{"compound": "Sb-doped MgZnO2 (Pmc2₁), 12.5% Sb_Zn, 2.6×10²¹ cm⁻³", "system": "ordered alloy host, neutral periodic dopants, undoped r2SCAN lattice kept, Wyckoff site symmetry m, no SOC", "method": "HSE06 on r2SCAN geometries", "remark": "not checked against measurements; the host is distorted throughout the cell; another form is close in energy, and other methods may prefer it", "calculated mean energy of the minority-spin Sb s level in the gap (above the valence band edge) [eV]": 1.69, "calculated bottom of the minority-spin Sb s level in the gap (above the valence band edge) [eV]": 1.60, "calculated top of the minority-spin Sb s level in the gap (above the valence band edge) [eV]": 1.76, "filling of the minority-spin Sb s level in the gap [%]": 100, "share on Sb of the minority-spin Sb s level in the gap [%]": 29}